Calculated properties

According to HSE06, a Ta_i center in In4AsP3 (P-43m, cubic) (chemically ordered alloy) has a nearest-neighbour Ta–P distance, charge state +5 of 2.41 Å, a nearest-neighbour Ta–P distance, charge state +4 of 2.42 Å, a nearest-neighbour Ta–P distance, charge state +2 of 2.41 Å and a nearest-neighbour Ta–P distance, charge state +1 of 2.40 Å.

According to DD-RSH-CAM, a Ta_Ga center in zinc-blende GaP has a nearest-neighbour Ta–P distance, charge state +2 of 2.39 Å, a Δr(Ta) from the lattice site, q = +2 of 0.11 Å, a nearest-neighbour Ta–P distance, charge state +1 of 2.40 Å, a Δr(Ta) from the lattice site, q = +1 of 0.09 Å, a nearest-neighbour Ta–P distance, charge state 0 of 2.41 Å and a Δr(Ta) from the lattice site, q = 0 of 0.04 Å.

According to r2SCAN, a Ta_i center in zinc-blende AlP (F-43m, cubic) has a nearest-neighbour Ta–P distance, charge state +3 of 2.59 Å, a nearest-neighbour Ta–Al distance, charge state +2 of 2.60 Å, a nearest-neighbour Ta–Al distance, charge state +1 of 2.53 Å and a nearest-neighbour Ta–Al distance, charge state 0 of 2.51 Å.